## gas-phase silylation reaction Pt(acac)2 + SiHCl₃ ⟶ Pt(SiCl₃)(acac) + H(acac), Hacac: acetylacetone (enol), acac: acetylacetonate
ωB97X-D3(BJ) results
Pt–O interatomic distance for the bond that reacts in the first reactant: 1.99 angstrom
Mayer bond order (MBO) of the reactive Pt–O bond in the first reactant: 1.21
Pt Hirshfeld charge (first reactant): 0.34 e
bond distance d(H–Si) (reactant 2, reacting bond): 1.47 angstrom
H-Si Mayer BO (reacting bond, reactant 2): 0.94